Simulation summary

[PET-MAD-S 1.6 (machine-learned potential)] trigonal BaYCu₂Sn₂ [P-3m1, #164]: shear modulus (Hill average) = 31.59 GPa, Young's modulus (Hill average) = 79.25 GPa, elastic constant C11 = 115.9 GPa, elastic constant C12 = 24.97 GPa, elastic constant C13 = 38.32 GPa, elastic constant C33 = 63.07 GPa
[HSE06 hybrid DFT] Ta2Ru [C2/m]: density of states within about 0.2 eV of the Fermi level = 0.490 states/eV per atom